Simulation summary

TeSeBr [Cmcm] by r2SCAN+rVV10 => daylight through a 10 nm film 43 %
Sr$_{2}$ZnSnN [P2$_{1}$/m] by r2SCAN+rVV10 => daylight through a 10 nm film 42 %
Ca2NiAsN [P4/mmm] by r2SCAN meta-GGA => daylight through a 10 nm film 46 %
Sc$_{4}$SnBiN$_{2}$ [P$\bar{6}$m2] by r2SCAN meta-GGA => daylight through a 10 nm film 31 %
Sc$_{4}$InGeC$_{2}$ [P$\bar{6}$m2] by r2SCAN meta-GGA => daylight through a 10 nm film 33 %
Mg$_{2}$SbS [R$\bar{3}$m] by r2SCAN meta-GGA => daylight through a 10 nm film 53 %
ZrSnSe$_{2}$ [R$\bar{3}$m] by r2SCAN+rVV10 => daylight through a 10 nm film 36 %
InSbS$_{2}$ [R$\bar{3}$m] by r2SCAN+rVV10 => daylight through a 10 nm film 38 %
Mg2SbSe [R-3m] by r2SCAN meta-GGA => daylight through a 10 nm film 56 %
Y$_{2}$Te$_{5}$ [Cmcm] by r2SCAN+rVV10 => daylight through a 10 nm film 58 %
Na2NiH5 [P4/mmm] by r2SCAN meta-GGA => daylight through a 10 nm film 83 %
Ca$_{3}$Pt$_{2}$Zn$_{2}$P$_{4}$ [P$\bar{3}$m1] by r2SCAN meta-GGA => daylight through a 10 nm film 58 %
Sr$_{3}$RuC$_{4}$ [C2/m] by r2SCAN meta-GGA => daylight through a 10 nm film 45 %
Sr2PtAuN [P4/mmm] by r2SCAN meta-GGA => daylight through a 10 nm film 57 %
Pt$_{2}$InGe [Pbcm] by r2SCAN meta-GGA => daylight through a 10 nm film 32 %
Mg$_{2}$ZrTa$_{3}$N$_{6}$ [C2/m] by r2SCAN meta-GGA => daylight through a 10 nm film 36 %